Relaxed structures from a DFT study of the gas-phase ligand exchange InF3 + SiH(CH3)3 → InHF2 + SiF(CH3)3

They can include metastable forms and fragments. Learned potentials proposed many of the starting structures.

The products' complex (3 C, 3 F, 10 H, 1 In and 1 Si atoms, singlet), relaxed in ωB97X-D3(BJ):
18
pbc="F F F"
In -1.314 1.883 -1.911
F 0.307 1.025 -2.615
F -0.691 3.248 -0.659
F -1.317 0.286 -0.293
C 1.313 0.926 0.521
H 2.18 0.567 1.1
H 0.903 1.818 1.019
H 1.657 1.222 -0.48
Si 0.049 -0.413 0.401
H -2.832 1.818 -2.64
C 0.513 -1.788 -0.745
H 0.744 -1.377 -1.74
H 1.408 -2.311 -0.369
H -0.297 -2.528 -0.841
C -0.565 -1 2.05
H 0.248 -1.504 2.598
H -1.393 -1.716 1.938
H -0.915 -0.156 2.666

The reactants' complex (3 C, 3 F, 10 H, 1 In and 1 Si atoms, singlet), relaxed in ωB97X-D3(BJ):
18
pbc="F F F"
In 2.36 0.988 0.618
F 3.244 0.145 -0.895
F 1.297 2.584 0.253
F 3.18 0.847 2.369
C 0.034 0.247 -1.697
H -0.826 0.075 -2.365
H 0.894 -0.319 -2.085
H 0.278 1.319 -1.723
Si -0.422 -0.292 0.017
H 0.873 -0.258 0.887
C -1.587 0.857 0.886
H -1.175 1.877 0.887
H -2.556 0.875 0.359
H -1.77 0.543 1.925
C -0.878 -2.09 0.129
H -1.813 -2.269 -0.427
H -1.038 -2.402 1.172
H -0.095 -2.726 -0.311
